Calculated properties

LaY₃Si₄ (space group Cm, #8) by GGA-PBEsol => heat of formation -0.85 eV atom⁻¹
AuI (aurous iodide) (space group Cmme, #67), Te_I center, substituted fraction x = 1/16 by PET-OMat-S (machine-learned potential) (remark: doubtful: it includes the strain energy of another functional's geometry) => substitution energy E_sub 0.86 eV